First-principles data

Experimentally, LaAs2 (high-temperature LaAs2 type (above 750 C), C2/c) has a density of 6.389 g/cm³ (B2/b setting, gamma = 135.16 deg, X-ray diffraction).
Q: What does HSE06 give for LaAs2 in P2_1/c, #14?
A: The calculated least direct gap is 1.23 eV, the density is 6.37 g/cm³ and the energy above competing phases is -14 meV/atom.

Task: estimate the HSE06 result for IrSc2Na3O6 in C2/m, #12.
Answer: calculated least direct gap 4.26 eV and calculated band gap with spin-orbit coupling 3.95 eV

Q: What does HSE06 give for α-LiAlH4 in P21/c?
A: The calculated least direct gap is 6.05 eV.

Task: estimate the r2SCANh result for Li2MnH4 in Cmmm.
Answer: calculated least direct gap 2.02 eV, density 1.76 g/cm³ and energy above competing phases 0 meV/atom